gaseous fluorodimethylaluminium (AlMe2F), Al atom (bonded to F and 2 C), molecule in vacuo by all-electron r2SCAN ΔSCF on r2SCAN+rVV10 geometries (remark: its lab check passed, but lacked some of these elements) => core-level Al 2p3/2 binding-energy shift (relative to Al bonded to 3 Cl in gaseous AlCl3) -2.14 eV
non-crystalline Hf<sub>2</sub>Si<sub>2</sub>O<sub>5</sub>N<sub>2</sub>, reaction Si-O + NH3 → Si-NH2 + H-O of one molecule with one Si-O bond, at one Si–O bond, 1.59 Å long, picked to give a low transition state, the attacked Si bound to 3 O and 1 N and the leaving O bound to 1 Si and 1 Hf at 132° to the bond by r2SCAN+rVV10 (remark: not checked against measurements; a learned potential made the glass; other bonds change too; the search is unsure in glasses with a metal) => energy of the molecule beside the bond before it reacts (relative to the free gas and the empty glass) -1.48 eV
gaseous SnHCl, name: chlorohydridotin by binary-encounter-Bethe (BEB) theory on G0W0 levels//ωB97X-D3(BJ) (remark: not checked against measurements) => electron-impact ionization rate coefficient (Maxwellian electrons, kT = 2 eV) 4e-16 m³/s, electron-impact ionization rate coefficient (Maxwellian electrons, kT = 3 eV) 3e-15 m³/s, electron-impact ionization rate coefficient (Maxwellian electrons, kT = 5 eV) 1.7e-14 m³/s, electron-impact ionization rate coefficient (Maxwellian electrons, kT = 10 eV) 7.6e-14 m³/s
2H-AlN, zirconium–nitrogen defect pair (Zr<sub>Al</sub>–N<sub>i</sub>), charge +1, spin 1/2, about C1 symmetry, nucleus: Al with 4 N at 1.79 to 1.86 Å, 1.79 Å from the atom with the most spin by PBEsol on HSE06 geometries (remark: the isotropic part lacks core polarization) => isotropic ²⁷Al hyperfine coupling a -8.41 MHz, axial ²⁷Al hyperfine coupling b (A∥ = a + 2b) 1.36 MHz
clean, OH-free siloxane surface of α-quartz SiO<sub>2</sub>(0001), reaction H2 → H* + H* (dissociative adsorption), simulation box cross-sectional area: 1.44 nm2 by HSE06-D3(BJ)//r2SCAN+rVV10 (remark: not checked against measurements) => adsorption energy before reaction (negative if bound) -0.06 eV, reaction energy (from the separated reactants to the product, at the best site found) 0.29 eV
bare anatase TiO2(101), reaction Zr(NMe2)4 → Zr(NMe2)3* + NMe2* (dissociative adsorption), 1.16 nm² cell by r2SCAN+rVV10 (remark: not checked against measurements) => adsorption energy before reaction (negative if bound) -3.80 eV, reaction energy (from the separated reactants to the product) -3.08 eV, reaction energy (from the separated reactants to the product, at the best site found) -3.73 eV
rock salt GaN with Be on 12.5% of the cation sites and Sn on 12.5% of the cation sites, stress-free, one quasi-random Ga36Be6Sn6N48 cell by r²SCAN (remark: the same calculation in r2SCAN+rVV10 missed its lab check) => energy relative to the wurtzite phase 797.1 meV per formula unit
MoSi<sub>2</sub>(110) surface step MoBr<sub>2</sub>(a) → MoBr(a) + Br(a) (tetragonal phase, Mo/Si-terminated) by optB88-vdW//rev-vdW-DF2 (remark: the same calculation in rev-vdW-DF2 missed its lab check) => activation barrier from the adsorbed reactant 1.06 eV
diamond cubic Si in Fd-3m, Au on Si's site next to S on Si's site, charge 0, spin 1/2, about Cs symmetry, nucleus: Si with 4 Si at 2.36 to 2.37 Å, 3.8 Å from the atom with the most spin, mean of 2 alike by HSE06 (remark: the isotropic part lacks core polarization) => isotropic ²⁹Si hyperfine coupling a -26.7 MHz, axial ²⁹Si hyperfine coupling b (A∥ = a + 2b) -3.97 MHz
zinc-blende ZnSe, hydrogen interstitial defect (H<sub>i</sub>), spin state with total moment 1 μB for defect charge 0 and 0 μB for defect charge -1 by r²SCAN (remark: one charge is never the lowest (negative U); one vibration describes it poorly; from an extrapolated curve; such barriers missed their lab check, and real ones can be far lower) => Marcus capture barrier (electron capture at charge 0) 0.01 eV, classical capture barrier from the configuration-coordinate curves (hole capture at charge -1) 0.02 eV, Marcus capture barrier (hole capture at charge -1) 0.00 eV
GaN(0001) at θ(Cl) = 0.75 ML with respect to top-layer Ga, etch step *GaCl + HCl(g) → *GaCl-Cl + H (on 1 N), where Cl is shared with Ga and Ga (HCl splitting its H-Cl bond), site with one Ga atom initially bonded to three N (1.94, 1.95, 1.97 Å) and one Cl (2.17 Å), 1.05 nm² surface cell by ωB97M-V//r2SCAN+rVV10 (remark: not checked against measurements; a higher saddle may lie on the way; a lower path may exist; the polar slab has an unscreened field; the saddle covers only a later part of the step; the saddle covers only part of the step) => reverse barrier 1.13 eV
wurtzite ZnO in P6<sub>3</sub>mc, No. 186, nitrogen–vacancy defect pair (N<sub>O</sub>–V<sub>Zn</sub>), net magnetization 1 μB (q = 0), 2 μB (q = -1), metastable geometry for q = 0 by HISS (remark: one charge is never the lowest (negative U); may be a broken-symmetry spin state; such values missed their lab check) => emission width at 0 K (electron capture at charge 0) 0.48 eV
Ta<sub>2</sub>AlC in P6<sub>3</sub>/mmc, No. 194, germanium diffusion via vacancies, substituting for Al, as a complex with a vacant Al site by r²SCAN (remark: not checked against measurements; activation energies built on it missed their lab check) => migration barrier (within the (001) plane) 0.75 eV, top of the highest hop in which the guest moves (above the lowest guest-vacancy pair) 0.40 eV
Mg at the Σ9 (221)[1-10] symmetric tilt grain boundary in fcc Rh, substituting on the most compressed Rh site, one solute atom per 0.87 nm² by r²SCAN (remark: this method missed its lab check) => segregation energy from a substitutional site in bulk Rh (negative if bound) -0.01 eV
inward diffusion of O at the TiN(100) surface, 1.4 O atoms/nm², from its most stable site on the surface to that up to 2.15 Å deep by RPBE + harmonic transition-state theory on rescaled rev-vdW-DF2 geometries and vibrations (remark: not checked against measurements) => log10 of the rate constant in s⁻¹ (200 °C) -23.5, log10 of the rate constant in s⁻¹ (300 °C) -17.1, log10 of the rate constant in s⁻¹ (400 °C) -12.7
H<sub>3</sub>O⁺-assisted hydrolysis of In(OH)<sub>2</sub>(H<sub>2</sub>O)–AsH<sub>2</sub> (a cluster mimicking InAs) at the In–As bond in water, reactants plus 6 explicit H2O, etchant conc. 1 M, hydrolysis route by LC-ωPBE-D3(BJ)/SMD//B3LYP-D4 (remark: this method missed its lab check; the vibrations don't confirm a saddle; includes the metal's uptake of water; the metal may hold too few waters) => Gibbs energy of the second transition state relative to the separated reactants (In-As breaks, 25 °C) 3.9 kJ/mol